Computed values

- Bi₃SbTe₆ (#166), As at an interstitial site, chemically ordered alloy: r2SCAN+rVV10 with HSE06 band edges (remark: a lower state may be missing; a further charge may be stable; this method missed its lab check) highest stable charge 3 e, lowest stable charge -1 e
- cubic Sc2O3 (Ia-3), Li on Sc's site, on the 8a site with 6 O neighbours at a mean 2.12 Å: r2SCAN distance from the Li atom to its nearest neighbour, O (charge +2) 1.94 Å, displacement of the Li atom from the lattice site (charge +2) 0.82 Å, distance from the Li atom to its nearest neighbour, O (charge -1) 2.01 Å, displacement of the Li atom from the lattice site (charge -1) 0.21 Å
- α-cristobalite SiO2(101) with 4.9 single silanols per nm², reaction O-SiH2(NHtBu)* + N2O → O-SiH(NHtBu)(OH)* + N2 (oxidant's insertion; following O-H* + SiH2(NHtBu)2 → O-SiH2(NHtBu)* + tBuNH2; the grafted Si is bonded to one O of the surface), 1.63 nm² cell: transition-state theory on HSE06-D3(BJ)//r2SCAN+rVV10 with a CCSD(T) cluster correction (remark: not checked against measurements; a lower path may exist) log10 of the rate of crossing the barrier in s⁻¹ (from the gas at 1 Torr, per free site, 100 °C) -21.7, log10 of the rate of crossing the barrier in s⁻¹ (from the gas at 1 Torr, per free site, 200 °C) -16.4, log10 of the rate of crossing the barrier in s⁻¹ (from the gas at 1 Torr, per free site, 300 °C) -12.9, log10 of the rate of crossing the barrier in s⁻¹ (from the gas at 1 Torr, per free site, 400 °C) -10.5, log10 of the rate constant of crossing the barrier in s⁻¹ (from the adsorbed state, 100 °C) -15.0, log10 of the rate constant of crossing the barrier in s⁻¹ (from the adsorbed state, 200 °C) -9.0
- *SiBr₃N(CH₃)₂ → *SiBr₂N(CH₃)₂ + *Br on Mo₅Si₃(110) (Si-terminated): optB88-vdW//rev-vdW-DF2 (remark: not checked against measurements) reaction energy (each species adsorbed separately) -1.79 eV
- reaction Cu(hfac)(cod)* → Cu(cod)* + hfac* on Al-terminated θ-CuAl2(001) precovered with 13.7 H per nm², 1.83 nm² cell, cod: 1,5-cyclooctadiene, hfac: hexafluoroacetylacetonate: harmonic transition-state theory on optB88-vdW//rev-vdW-DF2 (remark: the same calculation in rev-vdW-DF2 missed its lab check on clean surfaces' barriers; the barrier may be too high, as the path starts above the reactants' lowest state; the saddle has no imaginary mode on a rigid slab; the surface itself rearranges; the layer rearranges into a higher form than its reference, and a lower one may exist; may include a further rebuilding of the surface; any barrier to entering the layer is left out; may be too fast, as any rise to the separated fragments isn't counted) log10 of the reaction probability per collision from the gas (300 °C, if the layer doesn't block it) 0.0
- monoclinic hafnium oxide, Lu–Zr complex (Lu_Hf–Zr_Hf), charge +1, spin 1, about C1 symmetry, nucleus: Zr with 7 O at 2.07 to 2.18 Å, part of the defect, 3.69 Å from the atom with the most spin: HSE06 (remark: the isotropic part is numerically unsure by about 3 MHz; the isotropic part lacks core polarization) principal ⁹¹Zr hyperfine value (smallest in size) 5.51 MHz, principal ⁹¹Zr hyperfine value (middle in size) 6.28 MHz, principal ⁹¹Zr hyperfine value (largest in size) 7.04 MHz
- monoclinic Hf₀.₅Zr₀.₅O₂ of space group P21/c doped with Y at a 12.5% cation-site fraction and F at a 6.25% anion-site fraction, σ = 0, single SQS configuration, Hf₁₄Zr₁₄Y₄O₆₀F₄: PBEsol mean static permittivity (at fixed strain) 18.4, lowest principal static permittivity (at fixed strain) 15.7, middle principal static permittivity (at fixed strain) 19.2, highest principal static permittivity (at fixed strain) 20.3
- non-crystalline In–Ga–Zn oxide with [In]:[Ga]:[Zn] = 1:3:6, Zn atom (bonded to 4 O at 1.94 to 2.04 Å), sample 5, generated by quenching, no defect introduced: r2SCAN with semicore states (remark: such values missed their lab check; a learned potential made the glass; the sign means little, as η is near 1) quadrupole coupling C_Q of ⁶⁷Zn 19.1 MHz
- a-InGaO (In:Ga = 1:5), O atom (bonded to 3 Ga; 3.60 Å from the defect) at an O vacancy holding two H (charge 0; as two H on metals; the missing O was bonded to 1 In and 2 Ga; nearest metals Ga at 2.0 Å, In at 2.0 Å, Ga at 2.4 Å, Ga at 3.0 Å and Ga at 3.2 Å): LAK on r2SCAN geometries (remark: such values missed their lab check; a learned potential made the glass) quadrupole coupling C_Q of ¹⁷O 5.13 MHz
- SiH3CH3 adsorbed on Ru/Si-terminated CsCl-type RuSi(110) precovered with 6.2 CO per nm², 0.97 nm² cell: optB88-vdW//rev-vdW-DF2 (remark: the same calculation in rev-vdW-DF2 missed its lab check on clean surfaces; it may split as it lands) adsorption energy (negative if bound) -0.92 eV, change in adsorption energy from the clean surface (positive if weaker) 0.54 eV
- proton-transfer transition state of the gas-phase ligand exchange ReF₆ + (CH₃)₃CNH₂ → Re((CH₃)₃CNH)F₅ + HF, on the doublet potential energy surface: ωB97X-D3(BJ) Re-F distance (breaking bond) 2.42 Å, Re-F Mayer bond order (breaking bond) 0.32, H-N distance (breaking bond) 1.36 Å, H-N Mayer bond order (breaking bond) 0.33, Re-N distance (forming bond) 2.03 Å, Re-N Mayer bond order (forming bond) 0.98
- rearranged form of bare β-Si3N4(0001), one impact of a neutral 15 eV Ar atom, incident along the normal, on a line that passes 1.78 Å from N 0.8 Å below the top and 0.46 Å from Si 1.9 Å below the top, slab at 0 K, depths below the host's highest atom, negative above it: r2SCAN molecular dynamics (remark: one trajectory, not a mean) gain in potential energy (at 177.8 fs) 2.79 eV
- alpha-alumina, C atom occupying an O lattice site, total magnetic moment 2 μB for q = 0 and 1 μB for q = -1: HSE06 (remark: such values missed their lab check) emission width at 0 K (electron capture at charge 0) 0.78 eV, emission width at 0 K (hole capture at charge -1) 0.76 eV
- reaction Hf(CH3O)(MeCp)(CH3)* → Hf(CH3O)(MeCp)* + CH3* on Hf/N-terminated HfN(100): harmonic transition-state theory on r2SCAN+rVV10//rev-vdW-DF2 (remark: the same calculation in rev-vdW-DF2 missed its lab check on barriers; the saddle has no imaginary mode on a rigid slab) log10 of the forward rate constant in s⁻¹ (200 °C) 5.6, log10 of the forward rate constant in s⁻¹ (300 °C) 6.9, log10 of the forward rate constant in s⁻¹ (400 °C) 7.7, log10 of the backward rate constant in s⁻¹ (300 °C, per site at unit coverages) 6.8
- oxygen vacancy in amorphous In–W–O (In:W = 14:1), 18 sampled electron trap sites, EF at the CBM: HISS (remark: a learned potential made the glass; not checked against measurements; single trapped electrons weren't searched, and may be lower in hybrids) share of sites whose stable charge is +2 67 %, share of sites whose stable charge is 0 33 %
- non-crystalline In–Ga–Zn oxide with [In]:[Ga]:[Zn] = 1:2:1, O atom (bonded to 1 In, 1 Ga and 1 Zn at 1.84 to 2.04 Å), sample 8, generated by quenching, no defect introduced: r2SCAN with semicore states (remark: such values missed their lab check; a learned potential made the glass) quadrupole coupling C_Q of ¹⁷O 5.59 MHz